DFT results

r²SCAN+U gives chromatite (CaCrO4) a calculated direct band gap of 2.60 eV. r2SCAN predicts that Mg4(CN2)N2 (space group No. 10) has a net spin moment of 0.0 μ_B/atom.